When an O atom (bonded to 2 In and 1 Ga; 2.75 Å from the defect) at interstitial H (charge +1; as a hydroxyl; nearest metals Ga at 2.5 Å, Ga at 2.6 Å, Zn at 2.6 Å, In at 2.7 Å and Ga at 2.9 Å) in underdense amorphous InGaZnO4 of density 5.24 g/cm³ is calculated with HSE06 on r2SCAN geometries (remark: such values missed their lab check; a learned potential made the glass), the ¹⁷O NMR quadrupolar coupling parameter C_Q is 6.47 MHz.